DFT results

According to HSE06, MgZn3Ag2F10 (magnesium zinc silver fluoride) (Cm) has an energy of mixing from Mg2AgF5 and Zn2AgF5 in the Cmcm structure of 0.149 meV/atom.